Calculated properties

| crystal | symmetry | system | functional | remark | surface energy per unit area [J/m²] |
|---|---|---|---|---|---|
| Ti3CN2 | I4/mmm | (001) surface, 6.4 Å film | LDA | doubtful: it includes the strain energy of another functional's geometry | 1.61 |
| (11-20)-oriented Al3 Cu1 Ni1 surface | P3m1, No. 156 | 6.1 Å thick film | LDA | doubtful: it includes the strain energy of another functional's geometry | 1.68 |
| (111)-oriented fluorite-type PtAl2 surface | Fm-3m, No. 225 | 13.6 Å thick film | PW91 | doubtful: it includes the strain energy of another functional's geometry | 1.18 |
| (110)-oriented beta′-MgAg surface | - | 13.9 Å thick film | LDA | doubtful: it includes the strain energy of another functional's geometry | 1.08 |
| (010)-oriented ordered In0.8Al0.2As0.4Sb0.6 surface | Cm, No. 8 | 6.7 Å thick film | PBE+D3(BJ) | doubtful: it includes the strain energy of another functional's geometry | 0.66 |
| (001)-oriented rutile RuO2 surface | - | 4.6 Å thick film | r2SCAN | - | 2.30 |
| (110)-oriented CsCl-type RuAl surface | - | 4.2 Å thick film | r2SCAN | - | 2.60 |
| NiSi2 | Fm-3m | (110) surface, 9.5 Å film | PBE | doubtful: it includes the strain energy of another functional's geometry | 1.08 |
| (001)-oriented NaCl-type LaSe surface | - | 18.3 Å thick film | MACE-MPA-0 (machine-learned potential) | - | 0.46 |
| (001)-oriented FeB-type HfSi surface | Pnma, No. 62 | 7.9 Å thick film | PBE | - | 2.32 |
| (10-10)-oriented Fe2P-type Pt2Ge surface | P-62m, No. 189 | 11.9 Å thick film | r2SCAN | doubtful: it includes the strain energy of another functional's geometry | 1.43 |
| (11-20)-oriented O2 Sr1 Zr1 surface | R3m, No. 160 | 7.3 Å thick film | r2SCAN | - | 0.52 |